Computed values

1. 1T-NbS₂ (P3̄m1), gold substitutional on niobium (AuNb), substitution level 1/9: r2SCAN (remark: doubtful: it includes the strain energy of another functional's geometry) ΔE_sub 4.66 eV
2. KEuSiS₄ (P2₁/m), neutral sulfur vacancy defect (VS) (site 1 of 3), 28-atom supercell, elemental reference states: HSE06 (remark: doubtful: it includes the strain energy of another functional's geometry) defect formation energy 1.28 eV
3. SrIr₂Ge₂ (I4/mmm), platinum substitutional on iridium (PtIr), substitution level 1/10: PBEsol ΔE_sub -0.23 eV
4. ordered In₀.₈Al₀.₂P₀.₈Sb₀.₂ (I4̄m2): PET-OMat-S (machine-learned potential) V/N 26.9 Å³ per atom
5. Sc5SnBi4 (I4/m), (110) surface, 6.6 Å film: r2SCAN surface energy σ 0.82 J m⁻²
6. Pd5CuIn2 (Pbam), neutral In vacancy, 32-atom cell, from the pure elements: PBEsol defect formation energy 3.37 eV
7. In3GaTe2Se2, sheet: PBEsol (remark: doubtful) electron affinity 4.39 eV
8. Co₂PtTe₄ (Fd3̄m): PBEsol+DMFT largest screened d-shell local moment in the paramagnetic phase 0.073 Bohr magnetons, maximum instantaneous local moment of a d shell 1.335 Bohr magnetons
9. Ca₂Zn₂Bi₃ (P1̄), neutral interstitial bismuth (Biᵢ), 28-atom supercell, elemental reference states: r2SCAN defect formation energy 1.87 eV
10. (110)-oriented Ba₂Cd surface (I4/mmm), slab thickness = 11.9 Å: HSE06 DOS within ~0.2 eV of EF 0.922 states/eV per atom
11. normal spinel MgAl₂O₄, nickel substitutional on magnesium (NiMg), substitution level 1/8: r²SCAN+rVV10 (remark: doubtful: it includes the strain energy of another functional's geometry) ΔE_sub 5.01 eV
12. InGaAl₄As₆ (P3m1), neutral aluminum vacancy defect (VAl) (site 4 of 4), 48-atom supercell: r2SCAN (remark: doubtful: the moment doesn't fit the electron count, so bands are partly filled on this k-mesh) calculated maximum bandgap in the neighbourhood of the Fermi energy 0.770 eV, calculated HOMO-LUMO gap 0.000 eV